When monoclinic Hf0.5Zr0.5O2, space group P21/c, doped with barium (6.25% of cation sites) and containing 3.12% compensating oxygen vacancies (stress-free, one quasi-random Hf15Zr15Ba2O62 cell) is calculated with GGA-PBEsol (remark: not checked against measurements), the pseudocubic short-axis length is 5.099 Å, the intermediate axis length of the pseudocubic unit cell is 5.255 Å and the long-axis lattice parameter of the pseudocubic cell is 5.292 Å. When tetragonal (P42/nmc) HfO2 with Mg on 9.38% of the cation sites and compensating vacancies on 4.69% of the O sites (stress-free, one quasi-random Hf29Mg3O61 cell) is calculated with LDA (remark: not checked against measurements; the tetragonal cell is distorted, and is tetragonal only on average; nearer to cubic than to tetragonal), the pseudocubic short-axis length is 5.017 Å, the intermediate axis length of the pseudocubic unit cell is 5.024 Å and the long-axis lattice parameter of the pseudocubic cell is 5.035 Å. We ran r²SCAN on P42/nmc tetragonal ZrO2 containing 3.12% indium and 3.12% niobium on the metal sites (stress-free, one quasi-random Zr30InNbO64 cell) (remark: not checked against measurements) and found that its pseudocubic short-axis length is 5.092 Å, its intermediate axis length of the pseudocubic unit cell is 5.093 Å and its long-axis lattice parameter of the pseudocubic cell is 5.238 Å. When t-phase (P42/nmc) ZrO2 with Al dopants on 6.25% of cation sites and both compensating (1.56%) and uncompensated (3.12%) vacancies on the O sublattice (stress-free, one quasi-random Zr30Al2O61 cell) is calculated with r²SCAN (remark: not checked against measurements), the pseudocubic short-axis length is 5.065 Å, the intermediate axis length of the pseudocubic unit cell is 5.066 Å and the long-axis lattice parameter of the pseudocubic cell is 5.194 Å. When HfO2, tetragonal, S.G. P42/nmc, 25% of cation sites occupied by Ge (stress-free, one quasi-random Hf24Ge8O64 cell) is calculated with r²SCAN (remark: not checked against measurements; the tetragonal cell is distorted, and is tetragonal only on average), the pseudocubic short-axis length is 4.948 Å, the intermediate axis length of the pseudocubic unit cell is 5.012 Å and the long-axis lattice parameter of the pseudocubic cell is 5.300 Å. We ran GGA-PBEsol on HfO2 in the tetragonal P42/nmc structure with Ta replacing 3.12% of the cations and N replacing 1.56% of the anions (stress-free, one quasi-random Hf31TaO63N cell) (remark: not checked against measurements; the tetragonal cell is distorted, and is tetragonal only on average) and found that its pseudocubic short-axis length is 5.050 Å, its intermediate axis length of the pseudocubic unit cell is 5.085 Å and its long-axis lattice parameter of the pseudocubic cell is 5.172 Å. We ran GGA-PBEsol on monoclinic ZrO2, space group P21/c, doped with yttrium (6.25% of cation sites) and containing 1.56% compensating oxygen vacancies (stress-free, one quasi-random Zr30Y2O63 cell) and found that its pseudocubic short-axis length is 5.162 Å, its intermediate axis length of the pseudocubic unit cell is 5.214 Å and its long-axis lattice parameter of the pseudocubic cell is 5.320 Å. When Sn-doped antipolar orthorhombic Pbca ZrO2 with 25% of the cation sites occupied by Sn (stress-free, one quasi-random Zr24Sn8O64 cell) is calculated with r²SCAN (remark: not checked against measurements), the pseudocubic short-axis length is 5.037 Å, the intermediate axis length of the pseudocubic unit cell is 5.091 Å and the long-axis lattice parameter of the pseudocubic cell is 5.249 Å. We ran r2SCAN+rVV10 on antimony-doped ZrO2, antipolar orthorhombic phase (Pbca), 6.25% of cation sites doped, 1.56% of oxygen sites vacant as compensation (stress-free, one quasi-random Zr30Sb2O63 cell) (remark: not checked against measurements) and found that its pseudocubic short-axis length is 5.041 Å, its intermediate axis length of the pseudocubic unit cell is 5.106 Å and its long-axis lattice parameter of the pseudocubic cell is 5.280 Å. When P42/nmc tetragonal ZrO2 containing 12.5% gallium and 12.5% tantalum on the metal sites (stress-free, one quasi-random Zr24Ga4Ta4O64 cell) is calculated with r²SCAN (remark: not checked against measurements; the tetragonal cell has distorted in this method), the pseudocubic short-axis length is 5.044 Å, the intermediate axis length of the pseudocubic unit cell is 5.049 Å and the long-axis lattice parameter of the pseudocubic cell is 5.309 Å. We ran GGA-PBEsol on monoclinic (P21/c) HfO2 with V on 3.12% of the cation sites and N on 1.56% of the anion sites (stress-free, one quasi-random Hf31VO63N cell) (remark: not checked against measurements) and found that its pseudocubic short-axis length is 5.093 Å, its intermediate axis length of the pseudocubic unit cell is 5.166 Å and its long-axis lattice parameter of the pseudocubic cell is 5.267 Å. We ran r2SCAN+rVV10 on Ce-doped antipolar orthorhombic Pbca Hf0.5Zr0.5O2 with 6.25% of the cation sites occupied by Ce (clamped to the polar phase's (111) plane at -1% biaxial strain, in its own lowest orientation, one quasi-random Hf15Zr15Ce2O64 cell) (remark: not checked against measurements) and found that its pseudocubic short-axis length is 5.034 Å, its intermediate axis length of the pseudocubic unit cell is 5.072 Å and its long-axis lattice parameter of the pseudocubic cell is 5.238 Å.